Simulation summary

We ran r²SCAN+rVV10 on the reaction P=O + H2 → P(H)-OH of one molecule with one P=O bond in B/P co-doped amorphous silica (3 B and 2 P per 14 Si, Si28B6P4O75 supercell) (at one 1.46 Å bond picked as typical, with the attacked P bonded to 4 O, and the double bond's O to 1 P, in the product) (remark: the glass is a bond-switching model) and found that its distance from the attacked P to the double bond's O is 1.61 Å, its distance from the attacked P to the molecule's attacking H is 1.42 Å, its distance from the molecule's attacking H to the transferred H is 2.13 Å and its distance from the double bond's O to the transferred H is 0.97 Å.